formation of Al(CH3CH(CH2)CH3)* and (Cp)* from Al(CH3CH(CH2)CH3)(Cp)* on RuAl(110) with a terminating layer of Al and Ru atoms; rev-vdW-DF2 (remark: this method missed its lab check; an adsorbate's ring lies on the surface, and has nearly left its metal); ETS − EIS, with the adsorbed reactant as initial state: 0.11 eV
surface-hydroxylated anatase TiO2(001) (4.7 OH_t/nm²), C atom (bonded to H, O and C) of intact adsorbed MeCHO, adsorbed at an areal density of 0.78/nm²; r²SCAN on r²SCAN+rVV10 geometries (remark: the real surface's full reconstruction is left out; at best metastable, as a reacted form is lower; less sure, as electrons probably drifted into a level that the hole pulls down); Bader charge on core-ionised C, counting the hole's positive charge: -0.09 e; ΔN_Bader of the adsorbate (core-hole state minus ground state, overestimates charge transfer): 0.33
InGaZnO4 (amorphous, surface OH: 6.9 nm⁻²), band of the W-O stretch of OH bonded to Ga and W (one mode per cell) at the reacting site after the step O-WF5* + H2O → O-WF4(OH)* + HF (earlier: WF6 binds at O-H and loses F as HF), 1.2 nm² supercell; r²SCAN+rVV10 (remark: one small patch, and a learned potential made the glass; the product may have lower forms); average length of the bonds undergoing the stretching vibration: 2.093 Å; Cartesian IFC between the bonded atoms in the bond direction: 6.0 eV/Å²; assigned motion's contribution to the vibrational band: 54 %
amorphous In-Ga-O with In:Ga = 1:5, Ga atom (bonded to 5 O; 3.77 Å from the defect) at an O vacancy holding two H (charge +2; as one H on metal and a hydroxyl; the missing O was bonded to 1 In and 2 Ga; nearest metals Ga at 1.8 Å, Ga at 1.9 Å, In at 2.3 Å, Ga at 3.1 Å and Ga at 3.3 Å); DFT (r2SCAN) (remark: not checked against measurements; a learned potential made the glass; without the cell's charged background, about 0.2 eV higher per unit of positive charge; with the core hole its sign may differ); Ga 1s binding energy shift in the initial-state approximation, relative to the Ga mean in the pristine film: 0.27 eV; initial-state chemical shift of the Ga 1s XPS binding energy from the same atom's defect-free value: 0.02 eV
Ga diffusion in bulk hcp Ru; DFT (PBEsol) (remark: the same calculation in r2SCAN missed its lab check); relative stability of substitutional Ga (energy above the lowest-energy Ga state there): 0.00 eV; energy of the Ga_Ru–v_Ru pair above the most favourable Ga configuration there: 2.69 eV
monoclinic gallium sesquioxide, complex formed by the O self-interstitial and Zr on the Ga site (O_i–Zr_Ga), charge +1, on the Ga site with 6 O at 1.94 to 2.07 Å and the O site with 3 Ga at 1.84 to 1.94 Å, atom: O with 1 O at 1.53 Å, 1 Ga at 2.05 Å and 1 Zr at 2.12 Å, part of the defect; PBEsol ΔSCF on r²SCAN geometries (remark: such values missed their lab check; less sure, as charge may have moved towards the hole); O 1s binding energy minus its site-averaged value in the defect-free lattice: 1.72 eV
w-aluminium nitride, complex formed by S on the N site and S on the N site (S_N–S_N), charge -1, spin 1/2, about Cs symmetry, nucleus: S with 4 Al at 2.21 to 2.37 Å, part of the defect, 3.35 Å from the atom with the most spin; r²SCAN on HSE06 geometries; CQ(³³S): 2.94 MHz; spin-up minus spin-down electron count in the atom's Voronoi cell: 0.000 electrons
non-crystalline In–Ga–Zn oxide with [In]:[Ga]:[Zn] = 3:1:1, O atom (bonded to 1 In, 1 Ga and 1 Zn; 1.82 Å from the defect) at interstitial H (charge +1; as a hydroxyl; nearest metals In at 2.4 Å, Zn at 2.6 Å, In at 2.6 Å, In at 2.9 Å and Ga at 3.0 Å); HSE06 on r²SCAN geometries (remark: such values missed their lab check; a learned potential made the glass); ¹⁷O quadrupole coupling C_Q (eQV_zz/h): 4.27 MHz
α-cristobalite SiO2(101) surface with a single-silanol density of 4.9 nm⁻², reaction O-ZnMe* + O3 → O-Zn(OOOMe)* (oxidant's insertion; following O-H* + ZnMe2 → O-ZnMe* + CH4; the grafted Zn is bonded to one O of the surface), surface cell area 1.63 nm²; transition-state theory on rev-vdW-DF2//r²SCAN+rVV10 (remark: not checked against measurements; a spin crossing wasn't calculated; its electronic state is in doubt; one determinant describes ozone poorly; the surface has already gained unpaired spins); log10 of the rate coefficient in s⁻¹ for crossing the barrier out of the adsorbed state at 100 °C: 11.8; log10 of the rate coefficient in s⁻¹ for crossing the barrier out of the adsorbed state at 200 °C: 11.9; log10 of the rate coefficient in s⁻¹ for crossing the barrier out of the adsorbed state at 300 °C: 11.9; log10 of the rate coefficient in s⁻¹ for crossing the barrier out of the adsorbed state at 400 °C: 12.0
Al(CH3CH(CH2)CH3)3 adsorbed on Al/Ni-terminated NiAl(110) precovered with 1.2 iPr-dad per nm², 1.64 nm² cell, iPr-dad: 1,4-diisopropyl-1,4-diazabutadiene; RPBE//rev-vdW-DF2 (remark: the same calculation in rev-vdW-DF2 missed its lab check on clean surfaces); adsorption energy (negative values indicate binding): 1.34 eV
zinc-blende GaSb (space group F-43m), Ti on Ga's site, net spin 1 μB at charge 0 and 2 μB at charge -1; hybrid DFT (HSE06) (remark: such values missed their lab check); FWHM at 0 K of the luminescence from electron capture by a centre of charge 0: 0.07 eV; full width at half maximum of the emission band at 0 K for hole capture at charge -1: 0.07 eV
3C-gallium monophosphide, P vacancy (V_P), total magnetic moment 1 μB for q = -2 and 0 μB for q = -3; hybrid DFT (HSE06) (remark: one charge is never the lowest (negative U); the same atoms are lower as another defect; such values missed their lab check); Franck–Condon energy EFC in final charge state -2, from the ground-state geometry of initial charge state -3: 0.44 eV; Huang–Rhys factor in charge state -2, starting from the geometry of charge state -3: 44; effective vibrational energy ħΩ of the charge -2 state along the -2/-3 configuration coordinate: 10 meV; Franck–Condon energy EFC in final charge state -3, from the ground-state geometry of initial charge state -2: 0.45 eV; Huang–Rhys factor in charge state -3, starting from the geometry of charge state -2: 30; effective vibrational energy ħΩ of the charge -3 state along the -2/-3 configuration coordinate: 15 meV
Si0.5Ge0.5(100)-(2×1) with one Cl per dimer atom, etch step (*Ge)GeCl3 + *Ge-Cl → *Ge + *Ge + GeCl4(g) (GeCl4 leaving, with a neighbour's Cl; once the site has reacted with 2 Cl2), initial bond lengths of one Ge at the site: Ge–Cl 2.17, 2.17 and 2.18 Å, Ge–Ge 2.57 Å, 1.22 nm² surface cell; transition-state theory on RPBE//r²SCAN+rVV10 (remark: r2SCAN+rVV10 missed its lab check on barriers; a lower path may exist; includes the strain of a crowded layer; one random arrangement of the alloy); common logarithm of the elementary-step rate constant in s⁻¹ at 25 °C, referenced to an intermediate: 9.5; common logarithm of the elementary-step rate constant in s⁻¹ at 250 °C, referenced to an intermediate: 10.9; common logarithm of the elementary-step rate constant in s⁻¹ at 600 °C, referenced to an intermediate: 11.7
wurtzite ZnO (space group P63mc), interstitial O, net spin 1 μB at charge +1 and 0 μB at charge 0; DD-r²SCAN; mass-weighted displacement ΔQ between charge states +1 and 0: 2.93 amu^½ Å; ΔR_max between charge states +1 and 0: 0.22 Å
GaEt3 adsorbed on fluorinated rutile SnO2(110), with 4.7 terminal F and 4.7 bridging F per nm², 0.78 intact molecules per nm²; r²SCAN+rVV10 (remark: the gap nearly closes, so it's sensitive to the cell and method; at best metastable, as a reacted form is lower in r2SCAN+rVV10); adsorption energy contribution from nonlocal vdW correlation: -0.47 eV
gaseous AlMe2Et, name: ethyldimethylaluminium; G0W0@ωB97X-D3(BJ)//ωB97X-D3(BJ) (remark: not checked against measurements); binding energy of occupied level 2, counted from the highest, with levels of like energy grouped: 10.1 eV; binding energy of occupied level 3, counted from the highest, with levels of like energy grouped: 12.4 eV; binding energy of occupied level 4, counted from the highest, with levels of like energy grouped: 12.9 eV; binding energy of occupied level 5, counted from the highest, with levels of like energy grouped: 13.6 eV; binding energy of occupied level 6, counted from the highest, with levels of like energy grouped: 13.9 eV; binding energy of occupied level 7, counted from the highest, with levels of like energy grouped: 14.6 eV